compound; space group; system; method; remark; result
(111) cubic scandium chromium hydride Sc2CrH6 surface; No. 225; 15.0 Å thick film; DFT-HSE06; -; "slab thickness between the outermost nuclei 13.24 angstrom; shortest interatomic contact 1.681 angstrom"
SrHOI; Pnma; (010) surface, 6.3 Å film; DFT-HSE06; -; "slab thickness between the outermost nuclei 5.630 angstrom; shortest interatomic contact 0.958 angstrom"
(110) cubic CsH6KSi surface; No. 216; 5.7 Å thick film; DFT-HSE06; -; "slab thickness between the outermost nuclei 4.718 angstrom; shortest interatomic contact 1.587 angstrom"
Rb2PdH4; P42/mnm; (100) surface, 5.8 Å film; DFT-HSE06; -; "slab thickness between the outermost nuclei 4.832 angstrom; shortest interatomic contact 1.635 angstrom"
tetragonal Ca3MgIn4 intermetallic; No. 123; (110) surface, 5.3 Å thick film; DFT-r2SCAN; doubtful: the cells may differ in a second way, such as a distortion that only some of them made, so their differences needn't come from the stated change; slab thickness between the outermost nuclei 3.503 angstrom
(100) tetragonal FH5Rb2Si surface; No. 107; 5.7 Å thick film; DFT-HSE06; -; "slab thickness between the outermost nuclei 4.862 angstrom; shortest interatomic contact 1.568 angstrom"
NaCa3Bi2H; Immm; (100) surface, 4.6 Å film; DFT-r2SCAN; -; "slab thickness between the outermost nuclei 3.622 angstrom; shortest interatomic contact 2.474 angstrom"
(11-20) rhombohedral CaHPZn surface; No. 166; 4.0 Å thick film; DFT-r2SCAN; -; "slab thickness between the outermost nuclei 2.170 angstrom; shortest interatomic contact 1.657 angstrom"